First-principles data

Q: What does perturbation theory (r²SCAN) give for Ca2AsBr (R-3m) (temperature: 900, bands: hse06, carriers: holes, doping: 19)?
A: The electronic dielectric constant supplied to AMSET is 5.4.

Task: estimate the r²SCAN+DMFT at 600 K with no U on the anions and a fixed double counting, paramagnetic, from the conductivity under 0.5 eV result for V₂CoS₄ (C2/m).
Answer: DMFT plasma frequency from the optical conductivity below 0.5 eV 2.97 eV

Task: estimate the linear response in r²SCAN result for YTa2Al4 (I4/mmm).
Answer: electron-phonon coupling constant 0.28

Task: estimate the r²SCAN+rVV10 result for Sn₃AuSe₂ (I4/mmm).
Answer: ρ 7.97 g/cm^3, ΔE vs. competing phases 44 meV atom⁻¹, cohesion energy 3.59 eV/atom and density of states at the Fermi energy 0.27 per eV per atom